{"formula": "Zn2Cd2S3Se", "sg": "P3m1", "xc": "GLLB-SC", "hole mass (harmonic mean over directions) [m_e]": 0.443}
{"formula": "zinc-blende beryllium selenide", "xc": "GGA-PBEsol", "static dielectric constant": 7.7}
{"formula": "Hf2Si3C5", "sg": "R3m", "xc": "PET-MAD-S 1.6 (machine-learned potential)", "bulk modulus [GPa]": 173}
{"formula": "Sn2VS3Se3", "sg": "P3m1", "xc": "LDA", "magnetic moment [μB per atom]": 0.12}
{"formula": "Zn2SSe", "sg": "Cm", "xc": "GGA-PBEsol", "volume [Å³ per atom]": 20.8}
{"formula": "rock-salt sodium chloride", "sg": "Fm-3m", "case": "under uniaxial strain of -1.5% in the [111] direction", "experimental value": "unstrained NaCl (Fm-3m): refractive index = 1.54 (approximate); unstrained NaCl (NaCl structure, Fm-3m): electronic permittivity = 2.25 (square of refractive index)", "xc": "PBE+D3", "lowest optical phonon at the zone centre (negative if imaginary) [cm⁻¹]": 151.6, "mean electronic relative permittivity": 2.507, "long-wavelength refractive index (mean over directions)": 1.583, "birefringence (extraordinary less ordinary index)": -0.003}
{"formula": "Pb2GeSn", "sg": "P3m1", "xc": "r²SCAN", "density of states within about 0.2 eV of the Fermi level [states/eV per atom]": 0.556}
{"formula": "GaAlN2", "sg": "P3m1", "case": "-1.6% biaxial strain in the (0001) plane", "xc": "PET-OMAD-S (machine-learned potential)", "volume [Å³ per atom]": 10.7}